Simulation summary

formula	symmetry	system	method	remark	surface energy γ [J m⁻²]
hexagonal In3Pt2Sc3 (21-30) surface	P-62m	-	r2SCAN	-	1.38
tetragonal AlFe8TaHf2 (112) surface	P-4m2	-	r2SCAN	-	2.57
cubic ScRbCs2F6 (210) surface	Fm-3m	-	r2SCAN	-	0.38
monoclinic ordered In0.2Al0.8N (10-3) surface	P21	-	r2SCAN	-	2.15
tetragonal Ga2Co2Fe2NbZr (112) surface	P-4m2	-	r²SCAN+rVV10	-	2.28
rhombohedral Mn2Ti4Hf (02-21) surface	R-3m	-	r2SCAN	-	2.02
rhombohedral CoMn4 (01-18) surface	R-3m	-	r2SCAN	-	1.90
tetragonal LiBe4H21B4 (100) surface	P4/nmm	-	r2SCAN	-	0.11
Ba2Si(BF4)2F6	C2/m	(111) surface	r2SCAN	-	0.31
hexagonal Mn2GeC (10-11) surface	P63/mmc	-	PBEsol	-	1.88
monoclinic Be3RuCo2 (11-2) surface	C2/m	-	r2SCAN	-	2.51
MgSnN2	Pna21	(110) surface	r2SCAN	may be polar	1.84
orthorhombic SnInV6 (011) surface	Pmma	-	r2SCAN	-	1.61
cubic IrMnHf2 (331) surface	Fm-3m	no spin	r2SCAN	-	2.78
Li3Be2(PO4)F4	P-4	(210) surface	r2SCAN	-	0.64
tetragonal Ru2MgO6 (100) surface	P42/mnm	-	r2SCAN	-	1.25
cubic Mn3SrO4 (221) surface	P-43m	-	r²SCAN+U	may be polar	0.95
monoclinic AlPO4 (110) surface	P21	-	r2SCAN	-	0.68
Ti3CrCo4Si4	Pmc21	(221) surface	r2SCAN	-	2.34
monoclinic Al2CoMn5Ta4 (20-1) surface	C2/m	-	r2SCAN	-	2.64
TaRuAs	Pnma	(112) surface	r2SCAN	-	1.60
γ-MoC (20-21) surface	-	-	r2SCAN	-	3.42
rhombohedral Co2Mn2Si (0001) surface	R-3m	-	r2SCAN	-	2.24
cubic ScAgF6 (111) surface	Fm-3m	-	r2SCAN	may be polar	0.57
monoclinic NiFe3Y6 (001) surface	Cm	-	r2SCAN	-	0.76
hexagonal Y3SiN4F (10-10) surface	P63mc	-	r2SCAN	may be polar	1.79
D8m Cr5Si3 (321) surface	-	-	r2SCAN	-	1.99
monoclinic AlSi5B23 (010) surface	Cm	-	r²SCAN+rVV10	-	2.55
orthorhombic VYO4 (111) surface	Cmc21	-	r2SCAN	-	0.80
hexagonal Ni4Co3B3 (0001) surface	P63mc	-	r2SCAN	-	2.56
triclinic Ga4FeCuO8 (10-1) surface	P-1	-	r²SCAN+U	-	1.20
orthorhombic IrMnSi (102) surface	Pnma	-	r2SCAN	-	2.07